First-principles data

At the DFT (PBE) level, Pt3Ni4 [C2/m] shows a minimum nearest-neighbour distance of 2.491 angstrom.
According to DFT (r2SCAN), the (110) face of AlAs3Ga2 [Cmc2_1] (film 11.8 angstroms in thickness) has an average nearest-neighbour interatomic distance of 2.422 angstrom, a film thickness measured between the outermost atomic centers of 11.31 angstrom and a minimum nearest-neighbour distance of 2.367 angstrom.
According to HSE03, Sr4Se3S [Pm-3m] has a calculated E_gap of 2.95 eV.
At the DFT (PBEsol) level, the (100) face of O4PbRu [P-42_1m] (film 7.1 angstroms in thickness) shows an average nearest-neighbour interatomic distance of 1.908 angstrom, a film thickness measured between the outermost atomic centers of 7.175 angstrom and a minimum nearest-neighbour distance of 1.742 angstrom.